Within r2SCAN, Pr3O4I (space group Cmcm) (remark: 4f moments left out) is found to have a total magnetic moment per atom of 0.00 Bohr magnetons per atom.
Ti5CN4 (space group R-3m) was studied in optB86b-vdW, where its total magnetic moment per atom equals 0.00 Bohr magnetons per atom.
CuAuS (space group Cmme) was studied in HSE06, where its total magnetic moment per atom equals 0.00 Bohr magnetons per atom.
Within r2SCAN+rVV10, Rb2S3 (space group Cmc21) is found to have a total magnetic moment per atom of 0.00 Bohr magnetons per atom.